First-principles data

Q: What does hybrid DFT (HSE06) give for Pb2MnTeO6 [Fm-3m, cubic] (same cell size and shape as Ba2MnTeO6)?
A: The lowest zone-center optical phonon frequency (negative if imaginary) is -143.6 cm^-1.